DFT results

SiOCH, modeled as methylated amorphous SiO2 with 2.8 Si-CH3 and 1.4 OH per nm², reaction Mo(C6H6)2 → Mo(C6H6)* + C6H6, 1.45 nm² cell, gas at 10 Pa | transition-state theory on rev-vdW-DF2//r2SCAN+rVV10 (remark: this method missed its lab check on sticking probabilities; a lower path may exist; an upper limit; from a constrained structure, not a true saddle; one patch of a glass that a learned potential made; the slab may have a lower form; with estimated vibrations) | log10 of the rate constant of the reaction from the adsorbed state in s⁻¹ (250 °C) -1.2
a-Si3N4 with 4.3 NH2/nm² and 4.3 NH/nm², reaction [C6H5O]* + MoO2Cl2 → Cl* + [C6H5O]MoO2Cl at a full inhibitor layer of phenol (bound by phenol → C6H5O* + H*; 1.7 per nm²), 1.16 nm² cell, gas at 10 Pa | transition-state theory on rev-vdW-DF2//r2SCAN+rVV10 (remark: not checked against measurements; its edge-sharing tetrahedra may be unusually reactive; one patch of a glass that a learned potential made; the slab has a lower form; with estimated vibrations) | log10 of the rate constant of the reaction from the adsorbed state in s⁻¹ (400 °C) -1.7